* KNaTl2O2 [Cm]: RS-DDH computed largest energy gap near the Fermi level 2.328 eV, computed E_gap (HOMO-LUMO) 2.328 eV
* SnSi8C(11-20) surface [R3m], 3.8 Å thick layer: HISS (remark: doubtful: it includes the strain energy of another functional's geometry) γ_surf 0.77 J/m2
* CoNi2Cu2 [I4mm]: MACE-MPA-0 (machine-learned potential) volume 11.3 Å3/atom
* HfNb2Ir9 [P-3m1]: PBEsol ΔE_f -0.68 eV per atom
* PbSn2Te3(010) surface [Immm], 6.3 Å thick layer: SCAN (remark: doubtful: it includes the strain energy of another functional's geometry) γ_surf 0.16 J/m2
* TaMnIrRh [I-4m2]: TASK mean density of states in a window of roughly ±0.4 eV centred on E_F 0.530 states/eV per atom, largest on-site spin moment 3.964 μ_B
* NaMg2InSe4 [I-42m]: PET-MAD-S 1.6 (machine-learned potential) elastic modulus C44 19.43 GPa, VRH Poisson's ratio 0.352, longitudinal wave speed c_L in a polycrystal 3.910 km/s, v_t (polycrystal) 1.867 km/s, Θ_D (elastic) 205.2 K
* Ba5Sb4(001) surface [Cmce], 4.5 Å thick layer: LDA electron affinity (EA) 1.36 eV